Simulation summary

chalcopyrite-type NaPN2, temperature: 300, grain: 20, mass of: Na, mass: 6.9
functional: Boltzmann equation in r2SCAN, with Na's mass set to 6.9
mean phonon thermal conductivity κph for 20 nm grains at room temperature from the Boltzmann transport equation with r2SCAN force constants and an altered mass for one atomic species: 9.17 W/mK

Mg3In2S6 in C2/m, temperature: 300, grain: 20, mass of: In, mass: 24.3
functional: Boltzmann equation in r2SCAN, with In's mass set to 24.3
mean phonon thermal conductivity κph for 20 nm grains at room temperature from the Boltzmann transport equation with r2SCAN force constants and an altered mass for one atomic species: 1.77 W/mK

HgBeTe2 in I-42d, temperature: 300, grain: 20, mass of: Hg, mass: 24.3
functional: Boltzmann equation in r2SCAN, with Hg's mass set to 24.3
mean phonon thermal conductivity κph for 20 nm grains at room temperature from the Boltzmann transport equation with r2SCAN force constants and an altered mass for one atomic species: 1.68 W/mK

Ga2AlN3 in Cmc21, temperature: 300, grain: 20, mass of: Al, mass: 69.7
functional: Boltzmann equation in r2SCAN, with Al's mass set to 69.7
mean phonon thermal conductivity κph for 20 nm grains at room temperature from the Boltzmann transport equation with r2SCAN force constants and an altered mass for one atomic species: 18.27 W/mK